{"compound": "CaTaNO2", "space_group": "P4mm", "method": "RPA@r2SCAN", "E_f [eV/atom]": -2.50}
{"compound": "monoclinic ordered Zr0.5Ti0.5GeSi", "space_group": "C2", "method": "OFR2", "near-Fermi-level density of states (DOS, window half-width ≈ 0.2 eV) [states/eV per atom]": 0.354}
{"compound": "cubic lead diselenide", "space_group": "Fd-3m", "method": "DFT (LDA)", "remark": "doubtful: it includes the strain energy of another functional's geometry", "E_f [eV/atom]": 0.02}
{"compound": "rhombohedral Hg5 Mg2 S7", "space_group": "R3m", "method": "DFT-r2SCAN", "mean atomic volume [Å³/atom]": 25.0}